the Zn center in Al2Ga34N36 was studied in HSE06 with charge correction, and PBE+U band edges corrected to HSE06, where its emitted photon energy hν equals 2.55 eV.

Within HSE06 with charge correction, and PBE+U band edges corrected to HSE06, the Hg–S complex in Ga32In4N36 is found to have an emitted photon energy hν of 2.02 eV.

the Cd center in Al18Ga12In6N36 was studied in HSE06 with charge correction, and PBE+U band edges corrected to HSE06, where its emitted photon energy hν equals 2.36 eV.